1. ZrOSe [R-3m]: r2SCAN+rVV10 ΔEf -2.63 eV/atom
2. LaTiNbO6 [Pna21, No. 33]: r²SCAN ΔEf -3.40 eV/atom